{"compound": "self-trapped holes (a peroxide at charge +2) in amorphous In-Ga-Zn oxide (In:Ga:Zn = 1:1:2)", "system": "on atoms within a few Å of an O site at the valence band maximum, originally bonded to Zn at 1.95 Å, Zn at 2.02 Å, In at 2.12 Å and In at 2.35 Å", "method": "HSE06 (relaxed in HSE06)", "remark": "a learned potential made the glass; not checked against measurements, and a related check on crystals missed; one site in one model", "charge-state transition level (0/+2) under the CBM [eV]": 1.70, "charge-state transition level (0/+1) under the CBM [eV]": 1.96, "charge-state transition level (0/+2) referenced to the VBM [eV]": 0.95, "charge-state transition level (0/+1) referenced to the VBM [eV]": 0.69}
{"compound": "In₂O₃ in the amorphous state", "system": "O atom (bonded to 4 In at 2.10 to 2.31 Å), no defects, quench #6", "method": "HSE06 on r²SCAN geometries", "remark": "such values missed their lab check; a learned potential made the glass", "nuclear quadrupole coupling constant C_Q of ¹⁷O [MHz]": 2.18}
{"compound": "monoclinic HfO₂", "space_group": "P2₁/c", "system": "Y_Hf-Hᵢ pair, total magnetic moment 1 μB for q = +1 and 0 μB for q = 0", "method": "HISS", "remark": "the host itself traps this carrier about as well; this method missed its lab check", "charge-state transition level (0/+1) referenced to the VBM [eV]": 0.81, "charge-state transition level (0/+1) under the CBM [eV]": 5.77}
{"compound": "unpassivated θ-TaN(0001), Ta-terminated", "system": "ordered monolayer of the amine C10H6F17N (R-NH2 → RNH2*, R = 1H,1H,2H,2H-perfluorodecyl), molecular coverage 3.36 nm⁻², 1 per periodic cell", "method": "rev-vdW-DF2", "remark": "this kind of calculation missed its lab check", "coating thickness t (highest atom of the surface before coating to highest atom of the monolayer, H ignored) [Å]": 14.1}
{"compound": "GaF3(01-12) at its fivefold site", "system": "ligand transfer F* + BCl3 → Cl* + BFCl2, which hands Cl to a top Ga atom (originally bonded to 5 F), 2.01 nm² cell", "method": "RPBE//r²SCAN+rVV10", "remark": "not checked against measurements", "energy of the most stable bound state found, relative to the separated reactants [eV]": -0.69}
{"compound": "a 3-atom Mg cluster on bare TiC(100)", "system": "lowest heaped or upright form", "method": "r²SCAN+rVV10", "d_min(Mg-Mg) in the cluster [Å]": 2.85, "nearest-neighbor distance to a surface C atom [Å]": 2.15, "net Hirshfeld spin moment of the cluster [μ_B]": 0.0, "cluster–substrate binding energy excluding the relaxation of the detached cluster (positive = bound) [eV]": 3.75}
{"compound": "amorphous In-Ga-Zn oxide (In:Ga:Zn = 3:1:1)", "system": "O atom (of a hydroxyl; neighbours Zn at 1.98 Å (which has 4 O), In at 2.10 Å (5 O); H at 0.973 Å; 0.97 Å from the defect) at interstitial H (charge +1; as a hydroxyl; nearest metals Zn at 2.4 Å, In at 2.6 Å, In at 2.7 Å, In at 2.8 Å and In at 3.4 Å)", "method": "LAK on r²SCAN geometries", "remark": "such values missed their lab check; a learned potential made the glass; the sign means little, as η is near 1", "nuclear quadrupole coupling constant C_Q of ¹⁷O [MHz]": -6.19, "quadrupole asymmetry parameter η": 0.90}
{"compound": "missing O atom with 2 H atoms added, near the boundary of amorphous La₂O₃ on amorphous SiO₂", "system": "0.5 Å into the a-La₂O₃ from interface 1", "method": "HSE06", "remark": "one site in one model; includes a wider rearrangement of the stack; its depth differs with its charge; this method missed its lab check", "Et − Ev (+2/0), a-La₂O₃ [eV]": 3.27}